Q: What does PBEsol+DMFT give for ZrTiAl2 intermetallic [P4/mmm]?
A: The largest lasting moment of a d shell in the paramagnet is 0.313 μB, the largest instantaneous moment of a d shell is 1.651 μB and the mass enhancement of the quasiparticles is 1.208.

Q: What does PET-OMAD-S (machine-learned potential) give for sodium calcium phosphide (NaCaP) [P-62m]?
A: The volume is 22 Å³/atom.

Q: What does r²SCAN give for yttrium niobium oxide (Y6NbO12) [R-3] (remark: without LO-TO splitting)?
A: The highest zone-center phonon frequency is 734 cm-1.

Q: What does PET-OMat-S (machine-learned potential) give for cobalt tin fluoride (CoSnF6) [R-3] (remark: without LO-TO splitting)?
A: The highest zone-center phonon frequency is 573 cm-1.

Task: estimate the r²SCAN result for La6As2Se3S [C2] (in the unit cell of La6P2Se3S).
Answer: lowest optical phonon at the zone centre (negative if imaginary) 80.17 cm⁻¹

Task: estimate the PET-MAD-S 1.6 (machine-learned potential) result for La4Zr4BiPb3 intermetallic [I4mm].
Answer: formation energy -0.6 eV/atom

Q: What does WC give for sodium zinc arsenate [I-4] (remark: doubtful)?
A: The hole mass (harmonic mean over directions) is 6.364 m_e.

Task: estimate the r²SCAN+D3(BJ)-ATM result for Sr2AuO2Br [R-3m].
Answer: lowest optical phonon at the zone centre (negative if imaginary) 54.09 cm⁻¹, mean electronic relative permittivity 3.688, long-wavelength refractive index (mean over directions) 1.921 and birefringence (extraordinary less ordinary index) -0.001

Q: What does r²SCAN give for NbMo3 intermetallic [Fm-3m]?
A: The electron-phonon coupling constant λ is 0.356 and the electrons' mean free path at 300 K is 13.68 nm.

Task: estimate the GGA-PBEsol result for molybdenum zirconium nitride (MoZr2N) [Immm].
Answer: formation energy -0.7 eV/atom

Task: estimate the HSE result for yttrium platinum germanide (YPt3Ge) [P4mm].
Answer: lowest optical phonon at the zone centre (negative if imaginary) 83.70 cm⁻¹

Task: estimate the GGA-PBEsol result for nickel silicide (Ni5Si) [Cmmm].
Answer: lowest optical phonon at the zone centre (negative if imaginary) 186.7 cm⁻¹

Task: estimate the PET-MAD-S 1.6 (machine-learned potential) result for Ti6PdIn intermetallic [Pm-3] (remark: without LO-TO splitting).
Answer: highest zone-center phonon frequency 275 cm-1

Task: estimate the GGA-PBEsol result for RbCs2AsF6 [Fm-3m] (-0.8% axial strain in the [110] direction).
Answer: volume 21 Å³/atom

Q: What does GGA-PBEsol give for CdPb4S3Se2 [I4mm] ((110) plane strained biaxially by +1.5%)?
A: The energy relative to the unstrained cell is 4.971 meV/atom and the mean in-plane stress, positive in tension is 1.962 GPa.

Task: estimate the SCAN+rVV10 result for barium gold arsenide (Ba2AuAs) [Fm-3m].
Answer: formation energy -1.1 eV/atom